{"formula": "Ga3AlP4", "sg": "P-43m", "case": "Zn on Al's site, an ordered alloy, with the pure elements as reservoirs", "xc": "r2SCAN with HSE06 band edges", "remark": "not checked against measurements", "formation energy for EF in the middle of the band gap [eV]": 0.83, "thermodynamically stable charge state at EF = E_VBM + Eg/2 [e]": -1}